DFT results

With r2SCAN+rVV10, we obtain for a single W adatom on Mo(110) covered by one pseudomorphic Ta layer (remark: this method missed its lab check on metal adatoms; the added element's arrangement is assumed) an adsorption energy from the free atom (negative if bound) of -5.864 eV.
With rev-vdW-DF2, we obtain for a single Cu adatom on bare rutile TiO2(110) (remark: the same calculation in r2SCAN+rVV10 missed its lab check on metal adatoms; depends on the slab's thickness) an adsorption energy from the free atom (negative if bound) of -1.829 eV.
With RPBE, we obtain for W/Ru(0001) (single W adatom, 0.25 ML Cl) (remark: the same calculation in r2SCAN+rVV10 missed its lab check on metal adatoms; the adatom is metastable, as it's lower once it enters or rearranges the surface; the added element's arrangement is assumed) an adsorption energy from the free atom (negative if bound) of -5.151 eV.
With RPBE, we obtain for an isolated Mo adatom on Ta(110) with 25% Ga in the top layer (remark: the same calculation in r2SCAN+rVV10 missed its lab check on metal adatoms; the added element's arrangement is assumed) an adsorption energy from the free atom (negative if bound) of -4.714 eV.
With RPBE, we obtain for a single Ru adatom on Co(0001) with Mn in a quarter of its top layer (remark: the same calculation in r2SCAN+rVV10 missed its lab check on metal adatoms; functionals disagree on its spin; the added element's arrangement is assumed) an adsorption energy from the free atom (negative if bound) of -4.701 eV.
With PBEsol, we obtain for a single W adatom on Pt(111) covered by one pseudomorphic Ag layer (remark: the same calculation in r2SCAN+rVV10 missed its lab check on metal adatoms; the added element's arrangement is assumed) an adsorption energy from the free atom (negative if bound) of -2.953 eV.
Calculations on Cu/Ir(111) (single Cu adatom, 0.25 ML C) with RPBE (remark: the same calculation in r2SCAN+rVV10 missed its lab check on metal adatoms; the added element's arrangement is assumed) yield an adsorption energy from the free atom (negative if bound) of -3.199 eV.
With PBEsol, we obtain for a single Cu adatom on Cu(111) with 1/4 ML of adsorbed I (remark: the same calculation in r2SCAN+rVV10 missed its lab check on metal adatoms; the added element's arrangement is assumed) an adsorption energy from the free atom (negative if bound) of -3.555 eV.